Relaxed structures from a DFT study of AlH(CH3) adsorbed on Al/Ni-terminated NiAl(110) precovered with 3.0 (EtCp) per nm²

They can include metastable forms and reference structures, such as a clean host or a free molecule. Learned potentials proposed many of the starting structures, and made any amorphous part.

A slab (Al57C36H49Ni56), relaxed in rev-vdW-DF2 with the first 56 atoms held:
198
Lattice="14.112 0 0 -4.704 11.6418 0 0 0 27.5" pbc="T T F"
Ni 0 0 6
Ni 7.056 0 6
Al 4.704 0.832 6
Al 11.76 0.832 6
Ni 2.352 1.663 6
Ni 9.408 1.663 6
Al 0 2.495 6
Al 7.056 2.495 6
Ni 4.704 3.326 6
Ni 11.76 3.326 6
Al 2.352 4.158 6
Al 9.408 4.158 6
Ni 0 4.989 6
Ni 7.056 4.989 6
Al -2.352 5.821 6
Al 4.704 5.821 6
Ni 2.352 6.652 6
Ni 9.408 6.652 6
Al 0 7.484 6
Al 7.056 7.484 6
Ni -2.352 8.316 6
Ni 4.704 8.316 6
Al 2.352 9.147 6
Al 9.408 9.147 6
Ni 0 9.979 6
Ni 7.056 9.979 6
Al -2.352 10.81 6
Al 4.704 10.81 6
Ni 3.528 0 8.037
Ni 10.584 0 8.037
Al 1.176 0.832 8.037
Al 8.232 0.832 8.037
Ni 5.88 1.663 8.037
Ni 12.936 1.663 8.037
Al 3.528 2.495 8.037
Al 10.584 2.495 8.037
Ni 1.176 3.326 8.037
Ni 8.232 3.326 8.037
Al -1.176 4.158 8.037
Al 5.88 4.158 8.037
Ni 3.528 4.989 8.037
Ni 10.584 4.989 8.037
Al 1.176 5.821 8.037
Al 8.232 5.821 8.037
Ni -1.176 6.652 8.037
Ni 5.88 6.652 8.037
Al 3.528 7.484 8.037
Al 10.584 7.484 8.037
Ni 1.176 8.316 8.037
Ni 8.232 8.316 8.037
Al -1.176 9.147 8.037
Al 5.88 9.147 8.037
Ni -3.528 9.979 8.037
Ni 3.528 9.979 8.037
Al 1.176 10.81 8.037
Al 8.232 10.81 8.037
Ni 0.035 0.044 10.045
Ni 9.427 1.659 10.049
Al -0.005 2.522 10.025
Ni 11.763 3.36 9.998
Al 2.333 4.16 10.037
Al 9.411 4.184 10.004
Al 4.679 5.826 9.999
Ni 2.332 6.673 10.013
Ni -0.009 9.954 10.002
Al -2.35 10.821 10.017
Al 4.685 0.849 10.056
Al 11.759 0.84 10.064
Ni 2.317 1.666 10.079
Al 7.015 2.496 10.076
Ni 4.688 3.333 10.101
Ni -0.026 5.025 10.069
Ni 7.033 4.987 10.084
Al -2.341 5.852 10.077
Ni 9.421 6.695 10.127
Al -0.022 7.489 10.059
Al 7.067 7.492 10.081
Ni -2.349 8.31 10.097
Ni 4.688 8.34 10.084
Al 2.349 9.165 10.09
Al 9.396 9.168 10.056
Al 4.693 10.818 10.147
Ni 2.319 11.637 10.111
Ni 7.027 9.986 10.152
Ni 3.429 0.063 11.938
Ni 12.982 1.751 11.938
Ni 8.289 3.36 11.898
Ni 3.527 5.009 11.922
Ni 10.541 5.019 11.937
Ni 5.772 6.598 11.913
Ni -3.501 10.056 11.923
Ni 1.128 3.322 11.962
Ni 1.095 8.291 12.029
Ni 10.652 0.139 12.146
Al 8.226 0.891 12.068
Ni 5.787 1.647 12.068
Al 10.629 2.592 12.099
Al 1.223 5.783 12.099
Ni -1.175 6.733 12.136
Al 3.451 7.474 12.118
Ni 8.299 8.342 12.059
Al 5.874 9.077 12.144
Al 1.021 10.786 12.122
Al 8.279 10.9 12.073
Al 3.462 2.567 12.223
Al -1.206 4.189 12.161
Al 8.203 5.812 12.169
Al -1.202 9.252 12.166
Ni 3.351 10.065 12.159
Al 5.854 4.177 12.275
Al 10.607 7.516 12.28
Al 1.105 0.867 12.613
H -1.425 6.778 13.666
H 5.942 1.366 13.913
C 3.724 11.147 14.029
C 9.711 0.269 14.1
C 5.496 2.38 14.101
Al 0.277 7.398 14.145
C 5.493 9.576 14.148
C 4.033 9.741 14.101
C 6.057 10.934 14.111
C 8.611 8.024 14.196
H 7.399 3.53 14.278
H 8.218 9.037 14.3
H 6.738 6.797 14.408
H 9.179 2.334 14.533
C 6.324 3.516 14.456
C 7.825 6.849 14.465
H 3.342 9.027 14.548
H 7.042 11.173 14.522
H 2.814 11.528 14.5
H 0.533 4.774 14.585
C 9.978 7.687 14.573
H 2.332 0.283 14.687
C 1.285 0.605 14.734
H -3.343 8.419 14.736
H 10.864 1.906 14.848
C 4.278 2.526 14.843
H 5.932 8.825 14.814
C 9.827 1.533 14.931
H 3.479 1.794 14.888
H 2.098 5.553 14.855
C 1.012 5.695 14.956
C 8.683 5.851 14.969
H 1.417 2.833 15.102
C 9.994 6.364 15.071
H 9.77 10.222 15.134
H -2.043 5.857 15.226
C 0.897 1.894 15.284
H 8.397 4.853 15.29
H -1.918 9.745 15.325
C -4.398 11.299 15.252
C 5.62 4.273 15.422
C -0.868 9.7 15.605
H 4.409 0.186 15.69
C 4.379 3.663 15.676
H 10.957 4.561 15.661
C 11.119 5.648 15.742
C -0.039 10.78 15.811
H 5.987 5.167 15.927
C -0.111 8.479 15.864
C 13.494 0.352 16.007
C -0.267 1.747 16.018
H 0.787 5.763 16.037
H 2.758 7.433 16.08
C 1.216 8.924 16.342
C 1.234 10.303 16.265
C 9.476 1.284 16.405
H -0.668 3.802 16.426
H -0.606 7.659 16.405
H 8.422 0.988 16.52
H 2.413 4.069 16.462
H 7.945 11.558 16.545
H 12.04 2.745 16.61
H 2.068 10.939 16.559
H 10.104 0.489 16.835
C -0.985 2.812 16.789
C 3.457 4.03 16.801
C 2.307 8.044 16.887
H 3.941 9.498 16.933
H 9.629 2.2 16.997
H 3.709 5.043 17.157
C 11.237 6.052 17.221
H -2.738 7.14 17.321
H 3.248 2.023 17.636
H 1.864 7.302 17.576
C 3.422 8.8 17.609
H -2.02 5.551 17.699
H 10.326 5.782 17.777
C 3.561 3.027 17.961
H 4.173 8.1 18.003
C -0.727 2.709 18.3
H 4.594 2.957 18.331
H 0.345 2.823 18.517
H 3.025 9.385 18.451
H 13.072 1.727 18.686
H 2.914 3.329 18.798
H -1.279 3.483 18.855

A slab (Al57C36H49Ni56), relaxed in rev-vdW-DF2 with the first 56 atoms held:
198
Lattice="14.112 0 0 -4.704 11.6418 0 0 0 27.5" pbc="T T F"
Ni 0 0 6
Ni 7.056 0 6
Al 4.704 0.832 6
Al 11.76 0.832 6
Ni 2.352 1.663 6
Ni 9.408 1.663 6
Al 0 2.495 6
Al 7.056 2.495 6
Ni 4.704 3.326 6
Ni 11.76 3.326 6
Al 2.352 4.158 6
Al 9.408 4.158 6
Ni 0 4.989 6
Ni 7.056 4.989 6
Al -2.352 5.821 6
Al 4.704 5.821 6
Ni 2.352 6.652 6
Ni 9.408 6.652 6
Al 0 7.484 6
Al 7.056 7.484 6
Ni -2.352 8.316 6
Ni 4.704 8.316 6
Al 2.352 9.147 6
Al 9.408 9.147 6
Ni 0 9.979 6
Ni 7.056 9.979 6
Al -2.352 10.81 6
Al 4.704 10.81 6
Ni 3.528 0 8.037
Ni 10.584 0 8.037
Al 1.176 0.832 8.037
Al 8.232 0.832 8.037
Ni 5.88 1.663 8.037
Ni 12.936 1.663 8.037
Al 3.528 2.495 8.037
Al 10.584 2.495 8.037
Ni 1.176 3.326 8.037
Ni 8.232 3.326 8.037
Al -1.176 4.158 8.037
Al 5.88 4.158 8.037
Ni 3.528 4.989 8.037
Ni 10.584 4.989 8.037
Al 1.176 5.821 8.037
Al 8.232 5.821 8.037
Ni -1.176 6.652 8.037
Ni 5.88 6.652 8.037
Al 3.528 7.484 8.037
Al 10.584 7.484 8.037
Ni 1.176 8.316 8.037
Ni 8.232 8.316 8.037
Al -1.176 9.147 8.037
Al 5.88 9.147 8.037
Ni -3.528 9.979 8.037
Ni 3.528 9.979 8.037
Al 1.176 10.81 8.037
Al 8.232 10.81 8.037
Al 11.761 0.82 10.042
Ni 9.398 1.65 9.972
Al 9.411 4.147 10.015
Al 0.001 7.46 10.045
Ni -2.327 8.303 10.001
Ni 4.7 8.287 10.046
Al 2.354 9.143 10.02
Al 9.406 9.14 10.038
Al -2.327 10.836 10.047
Al 4.706 10.793 10
Ni 7.045 0.019 10.076
Al 4.712 0.858 10.146
Ni 2.369 1.713 10.13
Al -0.014 2.479 10.106
Al 7.045 2.489 10.055
Ni 11.788 3.334 10.143
Ni 4.688 3.353 10.129
Al 2.344 4.175 10.101
Ni -0.02 4.952 10.144
Ni 7.086 5.017 10.095
Al 4.731 5.837 10.091
Al 11.756 5.81 10.068
Ni 9.375 6.624 10.071
Ni 2.378 6.653 10.066
Al 7.044 7.481 10.117
Ni 0.006 10.005 10.058
Ni 7.078 9.957 10.08
Ni 9.382 11.627 10.108
Ni -3.503 9.994 11.937
Ni 3.542 9.984 11.93
Ni 5.858 11.552 11.939
Al 10.557 2.379 12.015
Ni 8.255 3.303 11.952
Ni 10.489 4.918 12.009
Al 10.61 7.5 11.978
Ni 1.187 8.329 11.995
Al -1.201 9.156 12.018
Al 1.187 0.809 12.064
Al 8.331 0.795 12.089
Ni 12.847 1.529 12.112
Ni 1.145 3.316 12.129
Al 5.958 4.151 12.057
Ni 3.588 5.061 12.088
Al 1.214 5.823 12.069
Ni -1.22 6.671 12.134
Ni 8.255 8.347 12.061
Al 5.821 9.125 12.082
Al 1.222 10.759 12.104
Ni 6.078 1.664 12.188
Al 3.527 2.561 12.187
Al -1.244 4.218 12.241
Al 8.275 5.857 12.223
Ni 5.914 6.64 12.236
Al 3.47 7.558 12.197
Al 8.2 10.758 12.233
Ni -1.154 11.553 12.165
H -1.53 6.641 13.652
H 10.611 4.774 13.756
Al 0.051 7.607 13.903
H 8.287 8.399 13.852
C -0.326 1.4 13.981
C 0.87 2.273 13.955
C 9.513 5.013 13.969
C 5.389 5.564 14.048
C 3.562 0.557 14.139
C 5.935 0.672 14.14
C 5.423 2.009 14.145
C 12.639 2.244 14.12
C 0.411 3.637 14.089
C 8.531 9.491 14.084
C 0.051 11.409 14.065
C 3.947 1.983 14.172
C 3.94 5.303 14.161
H 8.817 2.885 14.336
C -1.058 3.652 14.28
H 13.841 0.408 14.429
H 6.131 4.82 14.37
C 5.61 6.954 14.385
H -3.352 9.213 14.446
H 11.7 1.878 14.544
H 1.769 1.956 14.468
H 3.574 4.344 14.519
H 1.038 4.405 14.549
H 0.09 10.4 14.48
H 2.652 0.165 14.596
H 5.995 2.814 14.611
C 8.777 3.932 14.635
H 2.838 10.959 14.625
C 3.375 6.518 14.693
H 9.818 7.131 14.705
H 6.575 7.345 14.702
H 7.954 1.018 14.799
C 9.305 6.177 14.82
C 4.347 7.499 14.839
C 9.818 9.655 14.773
H 6.491 10.222 14.764
H 3.459 2.626 14.916
H 4.53 9.636 14.866
C 7.143 0.286 14.962
H 2.336 6.635 15.002
C 7.56 10.153 14.96
H -1.611 5.507 15.277
C -1.643 4.42 15.458
C 4.134 8.822 15.501
H 11.403 4.16 15.561
H 3.049 8.999 15.58
C 8.148 4.451 15.755
C 8.476 5.842 15.879
C 0.039 7.856 15.866
C 9.615 10.382 15.928
C 8.215 10.698 16.05
H -0.953 8.221 16.184
H 0.792 8.587 16.2
H 0.226 6.917 16.411
C 6.802 0.232 16.458
H 7.525 3.892 16.457
H -3.722 10.675 16.64
H 8.076 7.79 16.663
H 1.325 11.117 16.665
H 6.425 1.203 16.812
C -0.936 4.103 16.783
H 0.12 4.414 16.769
H 5.859 8.73 16.837
C 4.773 8.884 16.895
H -0.961 3.023 16.997
C 8.097 6.745 17.015
H 6.522 11.63 16.952
H 2.989 11.617 17.05
H 12.747 0.852 17.198
C 7.595 11.484 17.165
H 7.077 6.502 17.362
H 4.596 9.863 17.365
H -1.43 4.625 17.618
H 4.351 8.107 17.551
H 10.092 6.921 17.872
C 9.078 6.638 18.193
C 7.769 10.821 18.538
H 9.122 5.609 18.579
H 7.294 9.829 18.558
H 8.834 10.684 18.778
H 8.781 7.304 19.018
H 7.32 11.433 19.334

A slab (Al57C36H49Ni56), relaxed in rev-vdW-DF2 with the first 56 atoms held:
198
Lattice="14.112 0 0 -4.704 11.6418 0 0 0 27.5" pbc="T T F"
Ni 0 0 6
Ni 7.056 0 6
Al 4.704 0.832 6
Al 11.76 0.832 6
Ni 2.352 1.663 6
Ni 9.408 1.663 6
Al 0 2.495 6
Al 7.056 2.495 6
Ni 4.704 3.326 6
Ni 11.76 3.326 6
Al 2.352 4.158 6
Al 9.408 4.158 6
Ni 0 4.989 6
Ni 7.056 4.989 6
Al -2.352 5.821 6
Al 4.704 5.821 6
Ni 2.352 6.652 6
Ni 9.408 6.652 6
Al 0 7.484 6
Al 7.056 7.484 6
Ni -2.352 8.316 6
Ni 4.704 8.316 6
Al 2.352 9.147 6
Al 9.408 9.147 6
Ni 0 9.979 6
Ni 7.056 9.979 6
Al -2.352 10.81 6
Al 4.704 10.81 6
Ni 3.528 0 8.037
Ni 10.584 0 8.037
Al 1.176 0.832 8.037
Al 8.232 0.832 8.037
Ni 5.88 1.663 8.037
Ni 12.936 1.663 8.037
Al 3.528 2.495 8.037
Al 10.584 2.495 8.037
Ni 1.176 3.326 8.037
Ni 8.232 3.326 8.037
Al -1.176 4.158 8.037
Al 5.88 4.158 8.037
Ni 3.528 4.989 8.037
Ni 10.584 4.989 8.037
Al 1.176 5.821 8.037
Al 8.232 5.821 8.037
Ni -1.176 6.652 8.037
Ni 5.88 6.652 8.037
Al 3.528 7.484 8.037
Al 10.584 7.484 8.037
Ni 1.176 8.316 8.037
Ni 8.232 8.316 8.037
Al -1.176 9.147 8.037
Al 5.88 9.147 8.037
Ni -3.528 9.979 8.037
Ni 3.528 9.979 8.037
Al 1.176 10.81 8.037
Al 8.232 10.81 8.037
Al 11.76 0.821 10.04
Ni 9.394 1.652 9.974
Al 9.408 4.147 10.016
Al 0.001 7.459 10.045
Ni -2.328 8.301 10
Ni 4.697 8.286 10.047
Al 2.352 9.143 10.02
Al 9.405 9.14 10.037
Al -2.326 10.836 10.044
Al 4.704 10.794 9.998
Ni 7.043 0.021 10.075
Al 4.711 0.858 10.147
Ni 2.368 1.712 10.129
Al -0.015 2.479 10.106
Al 7.049 2.493 10.062
Ni 11.787 3.337 10.141
Ni 4.69 3.351 10.13
Al 2.344 4.173 10.101
Ni -0.02 4.952 10.143
Ni 7.086 5.019 10.096
Al 4.729 5.835 10.09
Al 11.755 5.811 10.069
Ni 9.376 6.624 10.07
Ni 2.376 6.651 10.068
Al 7.043 7.484 10.114
Ni 0.006 10.004 10.059
Ni 7.078 9.96 10.081
Ni 9.381 11.628 10.107
Ni -3.502 9.995 11.93
Ni 3.539 9.987 11.929
Ni 5.853 11.555 11.936
Al 10.558 2.381 12.008
Ni 8.26 3.317 11.973
Ni 10.486 4.92 12.008
Al 10.607 7.505 11.984
Ni 1.184 8.329 11.996
Al -1.204 9.154 12.02
Al 1.187 0.806 12.064
Al 8.325 0.798 12.089
Ni 12.841 1.532 12.109
Ni 1.144 3.308 12.13
Al 5.957 4.155 12.059
Ni 3.586 5.056 12.088
Al 1.212 5.819 12.069
Ni -1.221 6.669 12.133
Ni 8.25 8.353 12.06
Al 5.817 9.13 12.075
Al 1.221 10.76 12.105
Ni 6.071 1.671 12.191
Al 3.526 2.559 12.185
Al -1.243 4.219 12.241
Al 8.271 5.868 12.22
Ni 5.906 6.645 12.227
Al 3.467 7.558 12.198
Al 8.202 10.762 12.237
Ni -1.154 11.547 12.164
H -1.539 6.646 13.65
H 10.624 4.794 13.76
H 8.248 8.413 13.85
Al 0.048 7.604 13.903
C -0.352 1.389 13.982
C 0.855 2.247 13.952
C 9.515 4.979 13.963
C 5.402 5.577 14.047
C 3.56 0.544 14.138
C 5.931 0.686 14.143
C 5.404 2.017 14.148
C 12.625 2.249 14.119
C 0.415 3.619 14.087
C 8.486 9.503 14.093
C 0.058 11.41 14.065
C 3.929 1.973 14.173
C 3.959 5.283 14.159
H 8.926 2.822 14.343
C -1.055 3.652 14.279
H 13.804 0.398 14.431
H 6.16 4.852 14.375
C 5.589 6.974 14.37
H 1.749 1.918 14.467
H 11.68 1.895 14.541
H 3.615 4.319 14.524
H -3.404 9.226 14.49
H 0.108 10.401 14.479
H 2.655 0.141 14.597
H 5.966 2.831 14.611
C 8.815 3.87 14.618
H 1.051 4.376 14.553
H 2.855 10.997 14.627
C 3.364 6.488 14.681
H 9.709 7.111 14.696
H 6.542 7.393 14.686
H 6.432 10.23 14.741
H 7.938 1.062 14.818
C 9.232 6.138 14.799
C 4.312 7.495 14.817
C 9.759 9.661 14.809
H 3.428 2.611 14.913
H 4.48 9.632 14.855
C 7.141 0.314 14.969
H 2.322 6.581 14.986
C 7.497 10.157 14.957
H -1.58 5.509 15.287
C -1.627 4.421 15.461
C 4.074 8.814 15.477
H 2.986 8.985 15.531
H 11.415 4.176 15.565
C 8.139 4.365 15.725
C 8.4 5.769 15.848
C 0.038 7.846 15.868
C 9.534 10.38 15.964
C 8.132 10.697 16.061
H -0.96 8.194 16.188
H 0.78 8.588 16.203
H 7.535 3.778 16.42
H 0.241 6.908 16.409
C 6.79 0.24 16.462
H 7.967 7.708 16.633
H -3.817 10.67 16.692
H 1.336 11.101 16.66
H 6.379 1.197 16.819
C -0.923 4.086 16.784
H 0.136 4.388 16.771
H 5.77 8.728 16.849
C 4.682 8.872 16.885
H 6.417 11.614 16.936
H -0.957 3.004 16.987
C 7.964 6.658 16.973
H 7.685 0.009 17.06
H 12.627 0.857 17.196
C 7.489 11.482 17.164
H 6.925 6.418 17.261
H 4.486 9.847 17.358
H 4.253 8.087 17.527
H -1.41 4.604 17.623
H 9.912 6.807 17.938
C 8.879 6.532 18.201
C 7.654 10.831 18.543
H 8.893 5.5 18.582
H 7.194 9.831 18.563
H 8.717 10.711 18.799
H 8.544 7.195 19.014
H 7.184 11.44 19.329

A slab (Al57C36H49Ni56), relaxed in rev-vdW-DF2 with the first 56 atoms held:
198
Lattice="14.112 0 0 -4.704 11.6418 0 0 0 27.5" pbc="T T F"
Ni 0 0 6
Ni 7.056 0 6
Al 4.704 0.832 6
Al 11.76 0.832 6
Ni 2.352 1.663 6
Ni 9.408 1.663 6
Al 0 2.495 6
Al 7.056 2.495 6
Ni 4.704 3.326 6
Ni 11.76 3.326 6
Al 2.352 4.158 6
Al 9.408 4.158 6
Ni 0 4.989 6
Ni 7.056 4.989 6
Al -2.352 5.821 6
Al 4.704 5.821 6
Ni 2.352 6.652 6
Ni 9.408 6.652 6
Al 0 7.484 6
Al 7.056 7.484 6
Ni -2.352 8.316 6
Ni 4.704 8.316 6
Al 2.352 9.147 6
Al 9.408 9.147 6
Ni 0 9.979 6
Ni 7.056 9.979 6
Al -2.352 10.81 6
Al 4.704 10.81 6
Ni 3.528 0 8.037
Ni 10.584 0 8.037
Al 1.176 0.832 8.037
Al 8.232 0.832 8.037
Ni 5.88 1.663 8.037
Ni 12.936 1.663 8.037
Al 3.528 2.495 8.037
Al 10.584 2.495 8.037
Ni 1.176 3.326 8.037
Ni 8.232 3.326 8.037
Al -1.176 4.158 8.037
Al 5.88 4.158 8.037
Ni 3.528 4.989 8.037
Ni 10.584 4.989 8.037
Al 1.176 5.821 8.037
Al 8.232 5.821 8.037
Ni -1.176 6.652 8.037
Ni 5.88 6.652 8.037
Al 3.528 7.484 8.037
Al 10.584 7.484 8.037
Ni 1.176 8.316 8.037
Ni 8.232 8.316 8.037
Al -1.176 9.147 8.037
Al 5.88 9.147 8.037
Ni -3.528 9.979 8.037
Ni 3.528 9.979 8.037
Al 1.176 10.81 8.037
Al 8.232 10.81 8.037
Ni 9.439 1.664 10.013
Ni 2.395 6.64 10.045
Ni 9.434 6.585 10.034
Al 0.01 7.445 10.04
Ni -2.333 8.252 10.025
Ni 4.721 8.274 10.037
Al 2.366 9.126 10.012
Al 9.423 9.105 10.013
Al 4.742 10.778 10.003
Al 4.73 0.818 10.145
Al 11.799 0.802 10.057
Ni 2.385 1.666 10.147
Al 0.006 2.454 10.107
Al 7.091 2.458 10.086
Ni 4.723 3.317 10.115
Ni 11.794 3.327 10.141
Al 9.407 4.118 10.054
Al 2.387 4.154 10.07
Ni 7.067 4.964 10.057
Al -2.34 5.792 10.105
Al 4.735 5.812 10.071
Al 7.046 7.45 10.056
Ni 0.003 9.967 10.067
Ni 7.107 9.956 10.077
Al -2.336 10.791 10.06
Ni 2.372 11.628 10.066
Ni 9.383 11.596 10.094
Ni 0 4.93 10.151
Ni 8.272 8.28 11.919
Ni -3.598 9.889 11.945
Ni 3.588 9.93 11.914
Al 10.654 2.353 12.045
Al 5.997 4.067 12.046
Ni 10.462 4.936 12.049
Al 1.278 5.813 12.041
Ni 1.219 8.289 11.983
Al -1.238 9.123 12.037
Ni 5.94 11.524 11.951
Al 1.186 0.714 12.07
Al 8.4 0.715 12.059
Ni 12.945 1.451 12.136
Ni 1.226 3.348 12.052
Ni 3.652 4.996 12.088
Al 8.226 5.857 12.088
Ni -1.146 6.668 12.133
Al 10.575 7.462 12.123
Al 5.889 9.087 12.089
Al 1.236 10.705 12.09
Ni 6.16 1.532 12.173
Al 3.568 2.478 12.17
Ni 8.313 3.235 12.15
Al -1.212 4.214 12.24
Ni 5.891 6.623 12.161
Al 3.507 7.528 12.165
Ni -1.184 11.514 12.153
Al 8.219 10.64 12.625
H -1.247 6.42 13.674
C 9.905 3.635 13.841
C 0.039 1.46 13.92
C 1.124 2.471 13.904
C 5.044 5.209 13.915
Al 0.113 7.622 13.911
C 0.514 3.767 13.968
C -0.093 11.279 14.046
C 5.912 0.365 14.097
C 3.548 0.585 14.121
C 5.589 1.767 14.114
C 4.127 1.948 14.147
C 12.901 2.18 14.065
H 10.677 2.903 14.132
C -0.944 3.633 14.231
H 5.64 4.335 14.215
C 10.16 5.047 14.161
C 3.609 5.206 14.192
C 8.553 3.341 14.31
H 11.155 5.443 14.323
C 5.553 6.542 14.27
H 2.052 2.276 14.419
H 1.04 4.618 14.409
H 7.561 9.283 14.43
H 0.168 0.517 14.466
H 3.061 4.307 14.454
H -0.186 10.278 14.47
H 2.595 0.324 14.584
H 12.086 1.694 14.604
H 8.259 2.33 14.584
H 6.246 2.471 14.624
H 6.579 6.699 14.596
H 2.513 10.38 14.647
H 8.006 0.294 14.675
C 7.86 10.301 14.735
C 3.314 6.469 14.804
H 3.765 2.655 14.904
C 9.041 5.518 14.932
C 4.451 7.265 14.864
H 8.866 7.651 14.905
H 4.903 9.361 14.897
H 5.827 11.289 14.926
C 2.348 11.435 14.921
C 8.101 4.496 15.022
H 2.352 6.75 15.229
C 6.823 11.133 15.345
H -1.351 5.327 15.543
H 9.931 9.842 15.534
C -1.344 4.224 15.587
H 7.182 4.559 15.607
C 8.999 6.834 15.64
C 4.529 8.575 15.575
C 8.989 10.376 15.665
H 11.74 3.921 15.84
H 11.14 7.247 15.799
C 0.134 7.908 15.87
H 3.506 8.871 15.86
H -0.809 8.379 16.193
H 0.962 8.566 16.177
H 8.12 6.858 16.305
H 0.231 6.965 16.431
C 2.073 11.563 16.426
C 12.007 0.062 16.501
C 10.267 7.113 16.457
H 0.597 4.225 16.624
H 6.463 8.34 16.576
H 6.69 0.977 16.725
H -0.283 2.686 16.735
C -0.405 3.78 16.721
H 1.137 11.056 16.706
C 8.659 11.228 16.695
C 5.408 8.516 16.831
H 10.231 1.125 16.999
H 2.893 11.111 17.007
H 10.486 6.28 17.143
H 10.15 8.03 17.051
C 11.254 1.003 17.397
H 11.712 2.008 17.372
H 5.367 9.471 17.375
H 5.072 7.712 17.504
H 9.314 11.513 17.521
H -0.81 4.09 17.697
C 11.19 0.537 18.857
H 5.994 11.199 18.938
H 12.199 0.437 19.285
H 10.632 1.254 19.478
